First-principles data

crystal; case; method; remark; energy of the segregated solute minus that of the solute on a substitutional site in bulk Mo [eV]
Ru at the Σ13 (510)[001] symmetric tilt grain boundary in bcc Mo; substituting for Mo 2.2 Å from the boundary plane, one solute atom per 0.76 nm²; DFT-r2SCAN; this method missed its lab check; -0.40
Pt at the Mo(001)/TiN(001) coincidence interface; solute at an Mo site, 1.8 Å from the interface plane, 0.79 nm² of interface per solute atom, matching 8:9 surface unit cells, rotated 45°, TiN at -0.7% and -0.7% strain; DFT-r2SCAN; "not checked against measurements; an idealized interface, with no sites tried inside the TiN"; -2.87